Simulation summary

Crystal & Case & Theory & Remark & Common logarithm of the equilibrium binding constant at 25 °C \\
\hline
reaction [Fe(H2O)6]³⁺ + NO2⁻ ⇌ [Fe(NO2)(H2O)5]²⁺ + H2O in aqueous solution & ligand, in any protonation state: nitrite & r²SCAN-D4/SMD//B3LYP-D4 with 12 explicit outer waters & the same calculation in ωB97M-V/SMD missed its lab check; the method's mean absolute error on like measurements is 1.9 log units & 1.5 \\